DFT results

| Compound | Symmetry | System | Method | Remark | Result |
|---|---|---|---|---|---|
| β-Ga2O3 | C2/m | Al on Ga's site next to Mg on Ga's site, charge +1, spin 1, on the Ga site with 6 O at a mean 2.00 Å and the Ga site with 6 O at a mean 2.00 Å, about C1 symmetry, nucleus: O with 2 Ga at 1.92 to 2.11 Å and 1 Mg at 2.14 Å, with the most spin | HSE06 hybrid DFT | - | isotropic ¹⁷O hyperfine coupling a -26.3 MHz; axial ¹⁷O hyperfine coupling b (A∥ = a + 2b) -64.9 MHz; quadrupole coupling eQVzz/h of ¹⁷O -14.0 MHz; field-gradient asymmetry η 0.40; net spin on the atom (in its Voronoi cell) 0.880 electrons; net s spin on the atom (in its PAW sphere) 0.013 electrons |
| α-aluminum oxide | - | interstitial Cu atom paired with N incorporated on the O sublattice, charge +2, spin 1, about C1 symmetry, nucleus: O with 4 Al at 1.90 to 2.08 Å and 1 Cu at 2.01 Å, 2.01 Å from the atom with the most spin | DD-PBE0 on HSE06 geometries | - | isotropic ¹⁷O hyperfine coupling a -7.51 MHz; axial ¹⁷O hyperfine coupling b (A∥ = a + 2b) -4.48 MHz; quadrupole coupling eQVzz/h of ¹⁷O 2.09 MHz; net spin on the atom (in its Voronoi cell) 0.038 electrons |
| HfO2 | Pca21 | In on Hf's site, charge 0, spin 1/2, about C1 symmetry, nucleus: O with 3 Hf at 2.10 to 2.22 Å and 1 O at 2.32 Å, 2.32 Å from the atom with the most spin | HSE06 hybrid DFT | a lower, rearranged state exists; the electron may be partly the host's own | isotropic ¹⁷O hyperfine coupling a -51.2 MHz; axial ¹⁷O hyperfine coupling b (A∥ = a + 2b) -65.3 MHz; quadrupole coupling eQVzz/h of ¹⁷O -5.77 MHz; field-gradient asymmetry η 0.11; net spin on the atom (in its Voronoi cell) 0.402 electrons; net s spin on the atom (in its PAW sphere) 0.009 electrons |
| m-zirconium dioxide | - | Nb incorporated on the Zr sublattice paired with Ga incorporated on the Zr sublattice, charge +1, spin 1/2, about C1 symmetry, nucleus: O with 3 Zr at 2.04 to 2.20 Å, 2.73 Å from the atom with the most spin | HSE06 hybrid DFT | a lower, rearranged state exists | isotropic ¹⁷O hyperfine coupling a -10.0 MHz; axial ¹⁷O hyperfine coupling b (A∥ = a + 2b) -8.50 MHz; net spin on the atom (in its Voronoi cell) 0.048 electrons; net s spin on the atom (in its PAW sphere) 0.002 electrons; net p spin on the atom (in its PAW sphere) 0.044 electrons |
| ordered Hf0.5Zr0.5O2 | Pc, No. 7 | La incorporated on the Zr sublattice paired with C incorporated on the O sublattice, polar orthorhombic phase, Hf and Zr in alternate (001) planes, charge 0, spin 1/2, on the O site with 1 Hf and 2 Zr at a mean 2.11 Å, about C1 symmetry, nucleus: O with 2 Hf at 2.15 to 2.18 Å and 2 Zr at 2.15 to 2.36 Å, 2.55 Å from the atom with the most spin | HSE06 hybrid DFT | - | isotropic ¹⁷O hyperfine coupling a -18.9 MHz; axial ¹⁷O hyperfine coupling b (A∥ = a + 2b) -5.00 MHz; net spin on the atom (in its Voronoi cell) 0.033 electrons; net s spin on the atom (in its PAW sphere) 0.002 electrons; net p spin on the atom (in its PAW sphere) 0.023 electrons |